Simulation summary

HSE06 run on interstitial H near the Ge(001)/SiO2 interface, d = 1.0 Å from interface 2 into a-SiO2, bonding: 1 O (q = +1), 1 O (q = -1) (remark: one site in one model; the H stays a proton, with its electrons on the stack's own atoms) finished: net spin magnetic moment in charge state 0 = 1 μ_B, distance from the H atom to its nearest bonded neighbor, O, in the 0 charge state = 0.965 Å, net atomic charge on the H atom from IAO population analysis, charge state 0 = 0.42 e, largest atomic Hirshfeld spin population, on Ge, charge state 0 = 0.48 μ_B
r²SCAN run on NiSi [Pnma], Pt-H pair (Pt on Ni's site and interstitial H), MnP structure type, 96-site supercell model, r = 2.18 Å, 1 common host neighbor, H next to 2 Ni and 2 Si finished: d_min(H-Ni) = 1.70 Å
r²SCAN run on amorphous In-Ga-Zn-O (In:Ga:Zn = 3:2:1), O atom (bonded to 1 In and 2 Ga; 2.92 Å from the defect) at an O vacancy (charge +2; the missing O was bonded to 1 In, 2 Ga and 1 Zn; nearest metals In at 2.3 Å, Ga at 2.3 Å, Ga at 2.4 Å, Zn at 2.9 Å and Ga at 3.0 Å) (remark: such values missed their lab check; a learned potential made the glass; the sign means little, as η is near 1) finished: NQCC C_Q for ¹⁷O = -3.78 MHz, EFG asymmetry parameter η = 1
r2SCAN on HSE06 geometries run on rutile TiO2, complex of a substitutional fluorine impurity at the oxygen site and a substitutional fluorine impurity at the oxygen site, charge +1, spin 1/2, about C1 symmetry, nucleus: O with 3 Ti at 1.86 to 2.02 Å, 2.02 Å from the atom with the most spin (remark: this charge is never the stable one; the sign means little, as η is near 1) finished: ¹⁷O NQCC = 1.12 MHz
optB86b-vdW run on an antiparallel bilayer of CdCl2 on HfSe2 sliding from AbC AcB to AbC BaC stacking, sites lettered from the bottom, anions in capitals, strained to a common lattice (remark: not checked against measurements) finished: a-axis lattice constant = 3.757 Å, change in the electrostatic potential jump, upper minus lower vacuum = -31.3 mV, switchable 2D polarisation (half the magnitude of the change in vertical dipole per unit area) = 0.138 pC/m
r2SCAN+rVV10//rev-vdW-DF2 run on Ta(cyclo[CCHCHCHCH]) adsorbed on Si-terminated TaSi2(10-12) precovered with 11.8 Si per nm², surface cell area 1.53 nm² (remark: the same calculation in rev-vdW-DF2 missed its lab check on clean surfaces) finished: formation energy (reference species: Ta(s), CH4(g), H2(g)) = 4.39 eV, E_ads − E_ads(clean surface), positive if weaker = -0.29 eV
HSE06 run on θ-Al2O3 [C2/m], N on O's site next to a vacancy of Al, charge 0, spin 1, on the Al site with 4 O at a mean 1.77 Å and the O site with 3 Al at a mean 1.83 Å, about Cs symmetry, nucleus: Al with 6 O at 1.89 to 1.98 Å, part of the defect, 3.75 Å from the atom with the most spin finished: ²⁷Al quadrupolar coupling constant = 6.99 MHz, EFG asymmetry parameter η = 0.44, net unpaired spin inside the atomic Voronoi polyhedron = 0.000 electrons
harmonic transition-state theory on rev-vdW-DF2 run on reaction Hf(cyclo[CCHCHCHCH])Cp(NH)* → Hf(cyclo[CCHCHCHCH])(Cp)* + NH* on Hf/N-terminated HfN(100) (remark: this method missed its lab check on barriers) finished: 200 °C forward rate constant, log10(k/s⁻¹) = -12.6, 300 °C forward rate constant, log10(k/s⁻¹) = -8.3, 400 °C forward rate constant, log10(k/s⁻¹) = -5.3, log10 of the reverse rate constant in s⁻¹ at 300 °C, per site at unit coverages = 7.8
harmonic transition-state theory on rev-vdW-DF2 run on reaction AlH(CH3)2* → AlH(CH3)* + CH3* on Al-terminated γ-TiAl(110) precovered with 8.8 Cl per nm², surface cell area 1.37 nm² (remark: this method missed its lab check on clean surfaces' barriers; the layer has a lower arrangement that the search missed; the surface itself rearranges; counts from the reactant's rearranged layer; the top may be too high, as its layer is in a higher form than the reactant's; the search may have missed a lower arrangement of the layer; may include a further rebuilding of the surface; the layer is metastable) finished: log₁₀ of the reaction probability per gas-surface collision at 300 °C, without blocking by the layer = -0.1
r2SCAN+rVV10 run on tetragonal PbZr0.5Ti0.5O3(001) thin film (space group P4mm) with rhodium (001) top and bottom electrodes shorted together, 16 cation planes thick, ending in (Zr,Ti)O2 below and PbO above, ordered alloy, fcc Rh strained to fit the film, single domain, polarized away from the top interface (remark: not checked against measurements; the electrode is strained by up to 6.0%; an interface reacted) finished: out-of-plane zero-field polarization of the structure at the film center = 81.7 μC cm⁻², electric flux density at the center of the film = 81.0 μC cm⁻², mid-film strain along the film normal, referenced to bulk with identical in-plane lattice constants = -0.2 %
r2SCAN with half a core hole run on amorphous In-Ga-Zn oxide (In:Ga:Zn = 2:1:2), O atom (neighbours Ga at 1.86 Å (which has 5 O), Zn at 1.89 Å (5 O), Zn at 1.90 Å (4 O); 3.94 Å from the defect) at an O vacancy (charge +2; the missing O was bonded to 3 In and 1 Zn; nearest metals Zn at 2.0 Å, In at 2.2 Å, In at 2.6 Å, Zn at 2.8 Å and In at 3.2 Å), 1 eV broadening, energy scale calibrated to ZnO's measured peak (remark: such values missed their lab check; a learned potential made the glass) finished: O K-edge XAS peak position (5th of 6 peaks) = 543.1 eV, O K-edge XAS peak position (6th of 6 peaks) = 546.3 eV
LDA run on rock-salt MgO with 4 Sc for Mg and 2 Mg vacancies in 16 formula units, lowest arrangement found, stress-free, space group C2/m, pseudocubic axes a ≤ b ≤ c (remark: the same calculation in r2SCAN+rVV10 missed its lab check) finished: polar soft-mode frequency ω_SM along a = 364 cm-1, ω_soft (E ∥ b) = 364 cm-1, polar soft-mode frequency ω_SM along c = 216 cm-1, Δε_soft/ε_ion along a = 0.16, soft-mode fraction of the ionic dielectric constant along b = 0.16, relative contribution of the soft mode to the lattice dielectric constant along c = 0.17
harmonic transition-state theory on RPBE//rev-vdW-DF2 run on reaction SiH3CH3* → CH3* + SiH3* on Si-terminated tetragonal MoSi2(112) precovered with 9.7 CO per nm², surface cell area 1.24 nm² (remark: the layer has a lower arrangement that the search missed; the barrier may be too high, as the path starts above the reactants' lowest state; the surface itself rearranges; counts from the reactant's rearranged layer; the top may be too high, as its layer is in a higher form than the reactant's; may include a further rebuilding of the surface; only an estimate, as no saddle converged) finished: log₁₀ of the reaction probability per gas-surface collision at 300 °C, without blocking by the layer = -32.3
ωB97M-V//r2SCAN+rVV10 with a CCSD(T) cluster correction run on Si(111), with one Cl on each top Si atom, etch step (*Si)3SiCl + H2O(g) + H2O(g) → (*Si)3Si(OH) + HCl(g) + H2O(g) (H2O replacing Cl, with a second H2O as the proton's relay), 1.15 nm² cell (remark: r2SCAN+rVV10 missed its lab check on barriers) finished: E_TS − E_separated reactants = 0.64 eV, transition-state energy relative to the adsorbed products = 1.09 eV
r2SCAN+rVV10 run on one N atom on free-standing monolayer h-BN with a four-atom hole (one N and its three neighbours) whose 6 rim atoms are replaced by O, where it lands (remark: within the noise) finished: wavenumber of the guest's highest vibration in the harmonic approximation (sheet immobilised) = 59 cm-1, 2nd highest harmonic normal-mode frequency of the guest with all host atoms fixed = 19 cm-1, frozen-sheet harmonic wavenumber, 3rd highest guest mode, signed (negative for imaginary) = -48 cm-1
r2SCAN on r2SCAN+rVV10 geometries run on Ru(0001), with a quarter layer of O in hcp hollows (2×2), surface O atom (bonded to Ru, and to Si of the adsorbate; 0.9 Å above the adsorbate-free surface's top heavy atom) beside the adsorbed product of the step Si2Cl6 → SiCl3* + SiCl3* (SiCl3 = trichlorosilyl), coverage 0.99 per nm² (remark: the product may have lower forms) finished: ground-state QTAIM charge of O = -1.39 e, Q_Bader of O (final state, incl. core-hole charge) = -0.85 e
r2SCAN ΔSCF run on beta-Ga2O3 [C2/m], In on Ga's site next to Ti on Ga's site, charge +1, on the Ga site with 6 O at 1.94 to 2.07 Å, atom: In with 6 O at 2.06 to 2.22 Å, part of the defect (remark: such values missed their lab check, which had only other elements) finished: In 3d XPS chemical shift vs. In on the Ga site (q = 0) = 0.51 eV, In 3d BE shift due to initial-state effects, relative to the In-on-Ga defect at q = 0 = 0.54 eV, final-state contribution to the In 3d core-level shift relative to In on the Ga site in charge state 0 = -0.03 eV
HSE06 run on O vacancy in the interfacial region of orthorhombic HfO2(100) on amorphous SiO2, within orthorhombic-phase HfO2 at a distance of 0.7 Å from interface 1 (remark: one site in one model; a metastable level; the defect moves or rebonds away from this site; this method missed its lab check) finished: (+2/+1) charge transition level above the VBM of orthorhombic HfO2 = 5.62 eV
B3LYP-D4/C-PCM with 12 explicit outer waters run on [Hg(C3H4N2)2(H2O)2]²⁺ in aqueous solution, seesaw, singlet, ligand bound by 2 ring N, protonated at ring N ×2; ligand, in any protonation state: pyrazole finished: d_av(Hg–N_ring) = 2.077 Å, d_avg(Hg–OH₂) = 2.599 Å, no. of H-bonds donated to outer H₂O = 6, number of HOH···solute hydrogen bonds from the outer waters = 2
LAK with a full core hole on r2SCAN geometries run on low-density a-InGaZnO4 model with ρ = 5.53 g·cm⁻³, mean spectrum of 8 random O atoms, defect-free quenched configuration #8, spectral broadening 1 eV, measured ZnO peak used as the energy calibration standard (remark: such values missed their lab check; a learned potential made the glass) finished: O K-edge absorption threshold (taken at a cross-section of 0.25 Mb) = 532.12 eV, spectral centroid E_c of the oxygen K-edge absorption in the range 528 to 548 eV = 538.55 eV, position of the only O K-edge absorption peak = 534.5 eV
r²SCAN run on O vacancy with added 2 H near the interface of SiO2 on relaxed Si0.25Ge0.75(001), 0.0 Å from interface 1 on the amorphous SiO2 side (remark: one site in one model; one charge is only metastable; the passivant doesn't stay bonded at the defect; the same calculation in HSE06 missed its lab check) finished: thermodynamic charge transition level ε(+2/+1) referenced to the Si0.25Ge0.75 valence band maximum = -0.30 eV, thermodynamic charge transition level ε(+2/0) referenced to the Si0.25Ge0.75 valence band maximum = -1.81 eV, thermodynamic charge transition level ε(+1/0) referenced to the Si0.25Ge0.75 valence band maximum = -3.31 eV
RPBE run on O vacancy in the interfacial region between Al2O3 and the In-terminated InAs(001) substrate, 0.4 Å into the amorphous Al2O3 from interface 1, the upper cation-terminated (001) face of InAs against Al2O3, total charge 0, reaction: the O vacancy + H2 → 2 H on its cations (remark: one path at one site in one model; the H2 is bound to the site; an end point may not be fully relaxed; may include a change elsewhere in the stack; the path dips below its start; the reactants have a lower arrangement; not checked against measurements) finished: relative energy of the initial state (zero: separated neutral site and H2 gas molecule) = 0.92 eV
r²SCAN run on C [Fd-3m], substitutional chromium atom, defect charge -1, spin magnetic moment 1 μ_B (remark: rough, as its electronic state depends on the k-points) finished: on-site IFC of Cr (softest axis) = 39.6 eV/Å², middle eigenvalue of the on-site force-constant matrix of Cr = 39.6 eV/Å², on-site spring constant k_max of chromium in the direction of greatest stiffness = 43.5 eV/Å²
r2SCAN+rVV10 run on m-ZrO2 (-111) slab in vacuum (P21/c, 6 cation layers), bare, 1 Sn_Zr per 44 Å² cell, dopants in the second cation layer (remark: not checked against measurements) finished: average bond-vector distortion on doping, cation layer 1 counted from the dopant side = 0.03 Å, average bond-vector distortion on doping, cation layer 2 counted from the dopant side = 0.05 Å, average bond-vector distortion on doping, cation layer 3 counted from the dopant side = 0.01 Å, average bond-vector distortion on doping, cation layer 4 counted from the dopant side = 0.01 Å, average bond-vector distortion on doping, cation layer 5 counted from the dopant side = 0.00 Å, average bond-vector distortion on doping, cation layer 6 counted from the dopant side = 0.00 Å
RPBE//rev-vdW-DF2 run on reaction Rh(EtCp)(chd)* → Rh(cyclo[CH2CHCHCHCHCH])(EtCp)* + H* on Rh(111) precovered with 10.2 H per nm², 1.57 nm² cell, chd: 1,3-cyclohexadiene (remark: any barrier to entering the layer is left out) finished: saddle-point energy with respect to the gaseous reactant = 1.35 eV
transition-state theory on RPBE//r2SCAN+rVV10 run on Br-covered Ti(0001) (3.4 Br atoms per nm² on the terrace), etch step *TiBr3 + *Br → TiBr4(g) (the Ti is an adatom, and takes Br from the terrace), 1.19 nm² surface cell (remark: not checked against measurements; its electronic state is in doubt; r2SCAN+rVV10's magnetism here may be an artefact; the products lie above the transition state; the saddle may be that of another motion) finished: log10 of the rate constant (s⁻¹) from an intermediate at 25 °C = 6.6, log10 of the rate constant (s⁻¹) from an intermediate at 250 °C = 9.0, log10 of the rate constant (s⁻¹) from an intermediate at 600 °C = 10.3
ωB97X-D3(BJ) run on transition state of the gas-phase abstraction Zr(N(CH3)2)4 + H → Zr(CH3NCH2)(N(CH3)2)3 + H2, along the doublet reaction coordinate finished: breaking C–H bond length = 1.25 Å, breaking-bond C-H MBO = 0.64, H–H distance of the bond being formed = 1.09 Å, forming-bond H-H bond order (Mayer) = 0.32
HSE06 run on wurtzite AlN [P63mc], complex of a substitutional calcium impurity at the aluminum site and a substitutional magnesium impurity at the aluminum site, charge -1, spin 1/2, about Cs symmetry, nucleus: N with 4 Al at 1.86 to 1.91 Å, 2.8 Å from the atom with the most spin, mean of 2 alike finished: smallest-magnitude principal value of the ¹⁴N hyperfine tensor = 1.28 MHz, ¹⁴N principal hyperfine coupling constant (middle by magnitude) = 1.30 MHz, A(¹⁴N) principal value (largest in magnitude) = 9.55 MHz, core-polarization correction to the ¹⁴N Fermi-contact hyperfine coupling = -2.57 MHz
HSE06 run on wurtzite GaN [P63mc], substitutional niobium impurity at the gallium site, ground-state configuration in each charge state (remark: not checked against measurements) finished: Ω_rel at q = 0 = 6.8 Å^3, strain derivative of the formation energy in charge state 0 under tensile biaxial strain in the (001) plane = -183 meV/%, slope of defect formation energy vs. axial tensile strain, uniaxial stress in the [100] direction, q = 0 = -62 meV/%
r2SCAN ΔSCF on HSE06 geometries run on polar-oriented GaN with Si3N4 overlayers, N atom (bonded to 4 Ga at 1.94 to 1.99 Å; 3.1 Å from the defect's centre; 6.0 Å into the GaN from the interface at the N face (000-1) of GaN) at an N vacancy (charge 0; spin moment 1 μB; 6.0 Å into the GaN from the interface at the N face (000-1) of GaN) in a stack (remark: atoms' shifts narrowly missed their lab check; one small model of the interface; the mean of any spin-split line) finished: N 1s core-level shift relative to the mean binding energy inside defect-free GaN = -0.01 eV
binary-encounter-Bethe (BEB) theory on G0W0 levels//ωB97X-D3(BJ) run on gaseous THF, name: tetrahydrofuran (remark: not checked against measurements) finished: Maxwellian electron-impact ionization rate coefficient at T_e = 2 eV = 2e-16 m³/s, Maxwellian electron-impact ionization rate coefficient at T_e = 3 eV = 1.9e-15 m³/s, Maxwellian electron-impact ionization rate coefficient at T_e = 5 eV = 1.4e-14 m³/s, Maxwellian electron-impact ionization rate coefficient at T_e = 10 eV = 7.9e-14 m³/s
r²SCAN run on amorphous ternary oxide containing gallium and zinc in a mole ratio of 2 to 1, O atom (bonded to 1 Ga and 2 Zn; 2.41 Å from the defect) at an O vacancy (charge 0; the missing O was bonded to 2 Ga and 2 Zn; nearest metals Ga at 1.6 Å, Ga at 1.8 Å, Zn at 2.5 Å, Zn at 2.6 Å and Zn at 2.8 Å) (remark: such values missed their lab check; a learned potential made the glass) finished: NQCC C_Q for ¹⁷O = 5.52 MHz, EFG asymmetry parameter η = 0.16